HfTi2AlN (space group #63) was studied in r²SCAN, where its density equals 7.10 g/cm³, its energy above competing phases equals -1 meV/atom, its cohesive energy equals 5.91 eV/atom and its states at Fermi level equals 0.45 per eV per atom.
Within r²SCAN, a (110)-oriented η-Nb3Fe3N surface is found to have a surface energy of 2.67 J/m2.
Within r2SCAN+rVV10, Y10Tl3Sb3 (space group #189) is found to have an elongation of the equilibrium shape of 1, a flatness of the equilibrium shape of 1.17, a share of the equilibrium shape on its main form of face of 31 %, a mean surface energy of the equilibrium shape of 1.20 J/m², a formation energy of a 5 nm particle of -0.565 eV per atom and a sphericity of the equilibrium shape of 0.96.
Within r²SCAN, MgHf15Ge16 (space group #8) is found to have a magnetic moment of 0.00 μB/atom.